1. rhombohedral Al2Ga3NSb4 (space group No. 160): HSE06 density of states within about 0.2 eV of the Fermi level 0.089 states/eV per atom